| compound | space group | case | functional | remark | result |
|---|---|---|---|---|---|
| PtPdSi4 | P4/mmm, #123 | - | DFT (PBEsol) | - | volume 15.9 Å³ per atom |
| Al2BP3 | I-4m2 | +6.75% shear strain between [001] and [110] | DFT (PBEsol) | - | lowest optical phonon at the zone centre (negative if imaginary) 117.6 cm⁻¹; mean lattice thermal conductivity at 300 K 37.17 W/(m K); lattice thermal conductivity across the c axis at 300 K 39.87 W/(m K); mean lattice thermal conductivity at 300 K with a single isotope of each element 37.44 W/(m K) |
| CaIrNiP2 | I-4m2 | - | DFT (PBEsol) | - | lattice constant a 3.941 Å; lattice constant c 9.521 Å; density 7.926 g/cm³; mean distance to the nearest neighbour 2.441 Å |
| InGa2Al2As5 | I-4m2, #119 | - | DFT (PBEsol) | - | elastic constant C13 50.36 GPa; elastic constant C33 101.4 GPa; elastic constant C44 47.87 GPa; Poisson's ratio (Hill average) 0.265; Vickers hardness (empirical estimate) 5.652 GPa; longitudinal speed of sound in a polycrystal 4.958 km/s |
| In2Ga2N3As | Pm, #6 | - | DFT (PBEsol) | - | energy of formation -0.04 eV per atom |
| Be4CdSSe4 | Imm2, #44 | - | DFT-LDA | doubtful: it includes the strain energy of another functional's geometry | energy of formation -0.78 eV per atom |
| La2Ru2GeSi | P4mm, #99 | under 4 GPa | r2SCAN meta-GGA | - | volume 20.8 Å³ per atom |
| Rb2YScS4 | P2/m, #10 | - | r2SCAN+D3(BJ)-ATM | - | theoretical band gap 2.31 eV |